Computed values

We ran r2SCAN meta-GGA on an In atom (bonded to 5 O and 1 H; to 6 O without the defect; 2.28 Å from the defect) at an O vacancy holding two H (charge +2; as one H on metal and a hydroxyl; the missing O was bonded to 2 In, 1 Ga and 1 Zn; nearest metals Ga at 1.7 Å, Zn at 2.2 Å, In at 2.3 Å, In at 2.3 Å and In at 3.7 Å) in amorphous InGaZnO4 (cooled at 270 K/ps) (remark: not checked against measurements; a learned potential made the glass; without the cell's charged background, about 0.2 eV higher per unit of positive charge; with the core hole its sign may differ) and found that its In 1s XPS binding energy shift (initial-state approximation) referenced to the mean of all In sites in the defect-free film is 0.64 eV and its initial-state ΔBE(In 1s) vs. the same atom without the defect is 0.55 eV.